First-principles data

beta-ferrous selenide (space group P4/nmm, tetragonal) by PBE+U → spin magnetic moment of Fe 3.34 μB
beta-PbO2 (space group P42/mnm) by r2SCANh → a 4.959 angstrom, lattice parameter c 3.382 angstrom; vs experiment: a = 4.96 Å (tP6)